Simulation summary

Pb₅Po₃Se₂ (R3̄m, No. 166) was studied in r2SCAN+rVV10, where its density equals 9.13 g/cm³, its energy above competing phases equals 18 meV/atom and its cohesive energy equals 3.28 eV/atom.

Within r2SCAN+rVV10, KAuPo (P4/nmm) is found to have a formation energy of -0.44 eV per atom.

Y₃ONSe₂ (C2/m, No. 12) was studied in DFT-r2SCAN, where its volume equals 20.8 Å³ per atom.

CaSc4P4 (I4/mmm) was studied in DFT-PBEsol, where its mean linear thermal expansion at 300 K in the full quasi-harmonic approximation by PBEsol equals 9.3 10⁻⁶/K and its share of the other modes' expansion at 300 K that stiffening modes cancel, by PBEsol equals 0.0 %.

Within DFT-r2SCAN, the Ba-Ag-Bi compound Ba₂AgBi (Fm3̄m, No. 225) is found to have a formation energy of -0.79 eV per atom.

the cesium copper iodide CsCu₂I₃ (Cmcm, No. 63) was studied in a calculation of effective masses (r2SCAN on HSE06's structure, without spin-orbit coupling), where its hole mass in the lightest direction equals 4.70 mₑ, its hole mass in the heaviest direction equals 15.56 mₑ, its holes' distance to the next band at their edge equals 0.08 eV, its electrons' least distance to the next band, among the states near their edge equals 0.62 eV, its holes' least distance to the next band, among the states near their edge equals 0.01 eV and its mean mass of the heavier carrier in r2SCAN equals 7.96 mₑ.

LaAuOTe (P4/nmm) was studied in DFT-r2SCAN, where its density equals 9.01 g/cm³, its energy above competing phases equals 105 meV/atom and its cohesive energy equals 5.10 eV/atom.

Within DFT-r2SCAN, AuCu3-type LaPd₃ is found to have a density of 10.26 g/cm³, an energy above competing phases of -59 meV/atom, a cohesive energy of 4.88 eV/atom and a states at Fermi level of 0.23 per eV per atom.